Calculated properties

r²SCAN run on Fe3GaAl2 (space group P4/mmm), (001) surface (remark: on (001), next to Al and Fe) finished: adsorption energy ΔE_ads of N₂ dissociated into neighboring fragments, calculated with r2SCAN = 0.13 eV
r²SCAN run on GaNb₆Pd (space group Pm-3), (100) facet (remark: on the Nb side of (100), next to Ga and Nb) finished: adsorption energy ΔE_ads of N₂ dissociated into neighboring fragments, calculated with r2SCAN = -3.44 eV